Computed values

gaseous PH2(CF3) (name: (trifluoromethyl)phosphine) was studied in B2GP-PLYP-D3(BJ)//ωB97X-D3(BJ) (remark: not checked against measurements), where its adiabatic ionization potential equals 10.16 eV.
gaseous SnCl3(NHtBu) (name: (tert-butylamido)trichlorotin) was studied in PBE0-D3(BJ)//ωB97X-D3(BJ) (remark: not checked against measurements; the ion is at best metastable), where its adiabatic ionization potential equals 8.46 eV.
gaseous PH3 (name: phosphine) was studied in B2GP-PLYP-D3(BJ)//ωB97X-D3(BJ) (remark: not checked against measurements), where its adiabatic ionization potential equals 9.68 eV.
gaseous dioxane (name: 1,4-dioxane) was studied in r²SCAN-D4//ωB97X-D3(BJ), where its adiabatic ionization potential equals 8.50 eV.